Computed values

InP (indium(III) phosphide) (F-43m), interstitial Li at the P core of the Lomer edge dislocation, Burgers vector 1/2⟨110⟩, line along ⟨110⟩, glide plane (001), core structure: 5/7 ring, one defect per 16.7 Å of line; r²SCAN (remark: the crystal between the cell's cores is strongly sheared); nearest-neighbor distance of Li in bulk, q = +1 2.54 Å; Löwdin atomic charge on Li in the bulk (q = +1) 0.75 e